At the RPBE on r²SCAN+rVV10 geometries level, one yttrium atom on an unsupported 1T-PtSe2 monolayer with two selenium vacancies, one on each side, at the closest possible distance (remark: the same calculation in r2SCAN+rVV10 missed its lab check) shows a saddle-point energy for permeation relative to the free atom of -5.38 eV and an energy at the through-sheet saddle point with respect to an adatom on the defect-free sheet of -1.84 eV.

According to r²SCAN+rVV10, one H atom on a free-standing trigonal-prismatic (1H) WSe2 monolayer with one missing Se in each face at the closest possible spacing (remark: r2SCAN+rVV10 missed the one such barrier measured) has a saddle-point energy for passage through the sheet relative to the isolated atom of -2.03 eV and a permeation transition-state energy relative to ½ H2 of 0.30 eV.

According to r²SCAN+rVV10, one Si atom on freestanding graphene with a 21.8° 5-7 tilt boundary (remark: r2SCAN+rVV10 missed the one such barrier measured; bonds of the sheet break open) has a saddle-point energy for passage through the sheet relative to the isolated atom of 2.43 eV and a ΔE_TS (permeation, pristine-sheet adatom reference) of 3.00 eV.